Simulation summary

crystal & symmetry & case & theory & remark & result \\
\hline
ZrWC (zirconium tungsten carbide) & No. 156 & - & GGA-PBE & - & average DOS within approximately ±0.4 eV of the Fermi level 0.566 states/eV per atom \\
Ge$_3$Si$_3$Sn$_2$ & No. 160 & Ga substituting for Ge (GaGe) (next to 1 Si and 3 Sn), 8.33% Ga doping & GGA-PBEsol & - & average DOS within approximately ±0.4 eV of the Fermi level 0.110 states/eV per atom \\
Br$_3$Cl$_3$Ru$_2$ & No. 38 & neutral vacancy on the Cl sublattice (VCl) (site 1 of 2), 32 atoms/cell & DFT-LDA & doubtful: the average over energy may be far from the value at the Fermi level itself, and can even change the other way & average DOS within approximately ±0.4 eV of the Fermi level 0.710 states/eV per atom \\
CCr$_2$NTi$_4$ & No. 164 & - & r²SCAN & - & average DOS within approximately ±0.4 eV of the Fermi level 0.622 states/eV per atom; spin polarization P close to the Fermi level 15.37 %; largest on-site spin moment 2.923 Bohr magnetons \\